First-principles data

crystal, symmetry, method, net moment [μB per atom]
ordered Ge0.125Si0.875, R3m, r²SCAN, 0.0
antiperovskite Sc3AlC, -, r²SCAN, 0.0
Fe17Ni12, I-43m, r²SCAN, 2.0
YSc(PO4)2, I-4m2, r²SCAN, 0.0